{"compound": "gaseous AsCl2(OtBu)", "system": "name: (tert-butoxy)dichloroarsine", "method": "ωB97X-D3(BJ)", "As Hirshfeld charge [e]": 0.41, "per-atom Cl Hirshfeld charge [e]": -0.15, "net Hirshfeld charge on the OtBu ligand [e]": -0.11}